Calculated properties

1. Fe5Ni (P4/mmm), +3% uniaxial strain along [001]: HSE06 (remark: not the ground state) D(E) averaged from about 0.2 eV below to about 0.2 eV above EF 0.412 states/eV per atom, spin polarization P close to the Fermi level -42.44 %, maximum local spin moment 3.227 Bohr magnetons, E(ε) − E(0) 5.276 meV atom⁻¹, uniaxial normal stress (compression negative) 4.123 GPa
2. YSc6InN8 (Cmmm, No. 65): GW (G0W0 from HSE06) calculated E_gap 1.59 eV
3. Au2Al2STeSe2 (C2, No. 5): PBEsol me* 0.27 m_0
4. HfNiGe (Pnma): PET-OMAD-S (machine-learned potential) Hill-averaged shear modulus GH 77.97 GPa, E_VRH 201.1 GPa, Poisson's ratio (Hill) 0.289, polycrystalline longitudinal sound velocity 4.786 km s⁻¹, transverse wave speed cT in a polycrystalline solid 2.606 km s⁻¹, Debye temperature from elastic wave velocities 351.4 K